Calculated properties

crystal  symmetry  functional  elastic shear modulus [GPa]  tensile modulus [GPa]
tetragonal CsGa3Ir4  P4/mmm, #123  r²SCAN+rVV10  18  47
CoTi4(PO4)6  R-3  r²SCAN+U  58  149
Bi2Hf5N4  P-3m1  r²SCAN+rVV10  55  140
cubic BBaLiO3  P213, #198  r2SCAN meta-GGA  19  52
rhombohedral CsHf3N5Sc  R3m, #160  r2SCAN meta-GGA  101  250
cubic Mg6O8Si  Fm-3m, #225  r2SCAN meta-GGA  121  289
monoclinic LiO2Pr  P21/c, #14  r2SCAN meta-GGA  61  154
Ti4V2NiPd  Pmmm  r2SCAN meta-GGA  60  158
Ru14B9  P63/mmc  r2SCAN meta-GGA  165  421
monoclinic AlCuGaRbS4  C2/c, #15  r2SCAN meta-GGA  23  59
orthorhombic Ba5C2Hf3O10  Pmma, #51  r2SCAN meta-GGA  46  119
triclinic BiO5Re  P-1, #2  r²SCAN+rVV10  17  44